[r²SCAN] amorphous phase of In-Ga-Zn-O with 1:4:1 cation stoichiometry, Ga atom (bonded to 4 O; 2.75 Å from the defect) at interstitial H (charge -1; as a hydroxyl; nearest metals Ga at 2.2 Å, Ga at 2.7 Å, Ga at 2.7 Å, Ga at 2.8 Å and In at 3.0 Å) (remark: not checked against measurements; a learned potential made the glass; metals trap two of the electrons, and in HSE06 such forms are almost never as stable as charge +1; includes a lasting rearrangement of the glass; without the cell's charged background, about 0.2 eV higher per unit of positive charge; with the core hole its sign may differ): initial-state Ga 1s binding-energy shift (relative to its element's mean in the defect-free film) = 0.15 eV, initial-state Ga 1s binding-energy shift (relative to the same atom without the defect) = -0.18 eV
[r2SCAN+rVV10] Ge(100)-(2×1):Cl with one Cl per dimer atom, etch step (*Ge)2GeCl2 + HF(g) → (*Ge)GeCl2F + *GeH (HF breaking the Ge-Ge back bond; once the site has reacted with 1 Cl2), simulation cell of 1.28 nm² (remark: includes the strain of a crowded layer): length of the new Ge-F bond in the product = 1.78 Å, length of the new Ge-H bond in the product = 1.54 Å
[DD-RSH-CAM] ordered inverse spinel Zn2SnO4 [P4122, #91], Co_Zn, at the 4a Wyckoff position with 6 O nearest neighbours, average distance 2.13 Å (remark: this charge state isn't settled): distance from the Co atom to its nearest neighbour, O (charge +2) = 1.93 Å, displacement of the Co atom from the lattice site (charge +2) = 0.15 Å, distance from the Co atom to its nearest neighbour, O (charge +1) = 1.97 Å, displacement of the Co atom from the lattice site (charge +1) = 0.06 Å, distance from the Co atom to its nearest neighbour, O (charge 0) = 2.08 Å, displacement of the Co atom from the lattice site (charge 0) = 0.05 Å
[rev-vdW-DF2//r2SCAN+rVV10] InSb(110) surface without adsorbates, reaction AsH2C(CH3)3(g) → AsHC(CH3)3* + H* (dissociative adsorption; AsHC(CH3)3 goes to the In atom and H to the Sb atom) at two bonded surface atoms (bare In and bare Sb), A = 1.80 nm² per surface cell (remark: r2SCAN+rVV10 missed its lab check on barriers): activation barrier (from the adsorbed state) = 1.25 eV, transition-state energy (relative to the separated reactants) = 0.53 eV, reverse barrier = 0.98 eV